orthorhombic N2TaW [#44], (100) surface plane, 8.7 Å film | optB88-vdW | WF: 4.78 eV
tetragonal GeSiW [#107], tin atom occupying a germanium lattice site, 1 in 9 | r2SCAN | cell parameter a: 3.284 Å | unit-cell parameter c: 8.058 Å | average distance from the dopant site to its 10 nearest neighbors: 2.737 Å | ΔV/V (per-atom volumes): 1.830 %
monoclinic CdMgO4Zn2 [#6] | r2SCAN | conduction-band effective mass: 0.22 m_0
tetragonal AlBIn2N4 [#82], (100) surface plane, 11.4 Å film | r2SCAN | electron affinity χ: 4.81 eV
rhombohedral C5Hf8 [#166] | r2SCAN | cell parameter a: 6.553 Å | unit-cell parameter c: 15.98 Å
L10 NiCu [P4/mmm], (110) surface, 3.5 Å film | WC | surface energy: 2.52 J m⁻²
IrPtGeSi [Pmn21] | PBEsol | near-Fermi-level density of states (DOS, window half-width ≈ 0.2 eV): 0.143 states/eV per atom
1T'-MoTe2, freestanding sheet, 1 layer | rev-vdW-DF2 | near-Fermi-level density of states (DOS, window half-width ≈ 0.2 eV): 0.257 states/eV per atom
cubic In2LiRu [#225], (110) surface plane, 6.8 Å film | PBEsol | near-Fermi-level density of states (DOS, window half-width ≈ 0.2 eV): 0.566 states/eV per atom
C54 TiGe2 [Fddd] | optB88-vdW | near-Fermi-level density of states (DOS, window half-width ≈ 0.2 eV): 0.353 states/eV per atom
monoclinic NbReS6W [#8], freestanding sheet, 1 layer | LDA | VBM depth below vacuum: 5.97 eV
monoclinic Ge3SSeTe [#8] | PBE | cell parameter along the b axis: 4.016 Å | unit-cell parameter c: 9.801 Å | crystallographic density D_x: 5.172 g/cm³ | average nearest-neighbour interatomic distance: 2.622 Å | β angle of the conventional unit cell: 92.55 ° | min. internuclear distance: 2.503 Å